| Compound | System | Theory | Remark | Defect level (+1/0) above EV of a-InGa3Zn2O8 [eV] |
|---|---|---|---|---|
| near-interfacial V_O in an amorphous HfO2/InGa3Zn2O8 bilayer, both layers amorphous | 0.7 Å into the amorphous InGa3Zn2O8 from interface 1 | HISS | one site in one model; a metastable level in HSE06; the glass itself may hold the carrier; includes a wider rearrangement of the stack; the same calculation in HSE06 missed its lab check | 2.91 |
| near-interfacial V_O in an amorphous Al2O3/InGa3Zn2O8 bilayer, both layers amorphous | 1.2 Å into the amorphous Al2O3 from interface 1 | r²SCAN | one site in one model; one charge is only metastable; includes a wider rearrangement of the stack; the same calculation in HSE06 missed its lab check | 1.81 |